compound  space group  functional  remark  total magnetic moment per atom [μB/atom]
CuTe2Y  P2_1/m  r2SCAN+rVV10  -  0.00
C15 Al2Sc  Fd-3m  r²SCAN  -  0.00
La3O7Sb  Cmcm  r²SCAN  -  0.00
matlockite (ClFPb)  P4/nmm  optB86b-vdW  -  0.00
Tl3(TeO3)F  R3m  r²SCAN  -  0.00
Cd2ZnSi2O7  P-421m  r²SCAN  -  0.00
K2CuAs  Cmcm  r2SCAN+rVV10  -  0.00
Ba2Cu2HfSe5  C2/m  r2SCAN+rVV10  -  0.00
HfU2  P6/mmm  r²SCAN  -  0.00
Hf5OPb3  P6_3/mcm  GGA-PBEsol  -  0.00
Li2VO3  Cmcm  r2SCAN+U  the magnetic order is undecided  0.00
AcSrTl2  Amm2  r²SCAN  -  0.00
YbMg(CO3)2  R-3  r²SCAN  -  0.00
B2C2LiSc  Imm2  r²SCAN  -  0.00
ordered GaSe0.75S0.25  P3m1  r2SCAN+D4  -  0.00
PSi  Fm-3m  GGA-PBEsol  -  0.00